DFT results

ωB97M-V//ωB97X-D3(BJ) predicts that gaseous SiF3(OiPr) (name: trifluoro(isopropoxy)silane) (remark: not checked against measurements; the ion is at best metastable; a dipole-bound anion wouldn't show in this basis) has an adiabatic electron affinity Eea of -0.72 eV.